Calculated properties

According to r2SCAN, HfSc2N2 in R-3m, #166 has a number of interstitial electrons per formula unit of 0.18.

At the r2SCAN level, Al3RuLa10 in P63/mmc, #194 shows a number of interstitial electrons per formula unit of 0.22.